transition-state theory on HSE06-D3(BJ)//r2SCAN+rVV10 with a CCSD(T) cluster correction run on H-covered Si(111) with one adatom bound to each topmost Si, etch step (*Si)GeH(OH)2 → *Si(OH) + GeH(OH)(g) (GeH(OH) leaving), 1.15 nm² cell (remark: r2SCAN+rVV10 missed its lab check on barriers) finished: log10 of the rate constant of crossing the barrier in s⁻¹ (25 °C) = -9.6, log10 of the rate constant of crossing the barrier in s⁻¹ (250 °C) = -0.1, log10 of the rate constant of crossing the barrier in s⁻¹ (600 °C) = 5.0
transition-state theory on ωB97M-V//r2SCAN+rVV10 with a CCSD(T) cluster correction run on amorphous SiO2 with 4.1 OH per nm², etch step (*O)2Si(OH)2 + HF(g) + H2O(g) → (*O)2SiF(OH) + H2O(g) + H2O(g) (HF replacing OH, with H2O as the proton's relay), at a site where one Si atom starts bonded to O at 1.60, O at 1.63, O at 1.64, O at 1.64 Å, 1.45 nm² cell (remark: r2SCAN+rVV10 missed its lab check on barriers; one patch of a glass that a learned potential made; one site of one small amorphous model; the products lie above the transition state; the surface is metastable, as it has a lower form) finished: log10 of the rate constant of crossing the barrier in s⁻¹ (from the adsorbed state, 25 °C) = -1.2, log10 of the rate constant of crossing the barrier in s⁻¹ (from the adsorbed state, 250 °C) = 4.1, log10 of the rate constant of crossing the barrier in s⁻¹ (from the adsorbed state, 600 °C) = 6.8
transition-state theory on HSE06-D3(BJ)//r2SCAN+rVV10 run on unpassivated, adsorbate-free Si(001) surface, 2×1, reaction SiHCl3(g) → SiCl3* + H* (dissociative adsorption) at the two atoms of one dimer (bare Ge and bare Ge), 2.36 nm² cell (remark: r2SCAN+rVV10 missed its lab check on barriers) finished: log10 of the rate constant of crossing the barrier in s⁻¹ (from the adsorbed state, 800 °C) = 8.9, log10 of the rate constant of crossing the barrier in s⁻¹ (from the adsorbed state, 1000 °C) = 9.3
transition-state theory on RPBE//r2SCAN+rVV10 run on otherwise uncovered Si0.75Ge0.25(001)-2×1, commensurate with the silicon lattice at −1.0% strain, reaction Cl* + H* → HCl(g) (recombinative desorption) at neighbouring atoms of two dimers in one row (Ge-Cl and Ge-H), 2.36 nm² cell (remark: r2SCAN+rVV10 missed its lab check on barriers; one random arrangement of the alloy; the products lie above the transition state; the saddle may be that of another motion) finished: log10 of the rate constant of crossing the barrier in s⁻¹ (400 °C) = 5.9, log10 of the rate constant of crossing the barrier in s⁻¹ (600 °C) = 7.8, log10 of the rate constant of crossing the barrier in s⁻¹ (800 °C) = 9.1, log10 of the rate constant of crossing the barrier in s⁻¹ (1000 °C) = 9.9